- tetragonal indium niobate (InNbO₄) [P4̄m2]: GW (G0W0 from PBE) calculated E_g (direct) 3.385 eV